We ran r2SCAN+rVV10 on a neutral Te atom on Si's site in (2×1) phase of Br-covered Si(001) (surface cell area 2.36 nm²) (remark: includes a rearrangement of the surface) and found that its mean Te–host bond length at a layer-3 site under a dimer row is 2.58 angstrom.
We ran r2SCAN+rVV10 on a neutral Te atom on As's site in clean GaAs(001)-β2(2×4) (2.55 nm² cell) (remark: the reference has a trapped carrier, so it depends on that one's depth) and found that its average bond length between Te in the outermost atomic layer and its host neighbors is 2.71 angstrom, its mean length of the Te atom's bonds to the host (in the third atomic layer (a fourfold site)) is 2.76 Å, its mean length of the Te atom's bonds to the host (in the third atomic layer (a threefold site next to one anion)) is 2.71 Å, its average bond length between Te and its host neighbors in the fifth atomic layer is 2.73 angstrom and its mean length of the Te atom's bonds to the host (in the seventh atomic layer) is 2.70 Å.